DFT results

Within RPA@r2SCAN, NiZnAs (nickel zinc arsenide) [No. 216] is found to have a formation energy of -0.26 eV per atom.
La4N2O3 [No. 12] was studied in r2SCAN, where its formation energy equals -2.70 eV per atom.
Cu9In2Ge (copper indium germanide) [No. 139] (I4/mmm order with 56% unlike pairs) was studied in PET-OMat-S (machine-learned potential), where its formation energy equals 0.03 eV per atom.
Within LAK, Li2SrSnSe4 (lithium strontium tin selenide) [No. 121] (remark: doubtful: it includes the strain energy of another functional's geometry) is found to have a formation energy of -1.28 eV per atom.
Within r2SCAN, TlSe-type InGaTe2 [I4/mcm] is found to have a formation energy of -0.36 eV per atom.
Bi2GeIn4Te [No. 121] was studied in LAK (remark: doubtful: it includes the strain energy of another functional's geometry), where its formation energy equals -0.20 eV per atom.
MgCoAu2B (magnesium cobalt gold boride) [No. 123] was studied in r2SCAN, where its formation energy equals 0.02 eV per atom.
Li9Zn2 intermetallic [No. 12] was studied in r2SCAN+rVV10 (remark: doubtful: it includes the strain energy of another functional's geometry), where its formation energy equals -0.04 eV per atom.